Calculated properties

crystal & space group & theory & energy of formation [eV/atom] \\
\hline
monoclinic MnSe$_4$Ta & C2/m & r2SCAN+rVV10 & -0.8 \\
triclinic Li$_{12}$Mn$_2$O$_9$ & P1 & r2SCAN+U & -2.0 \\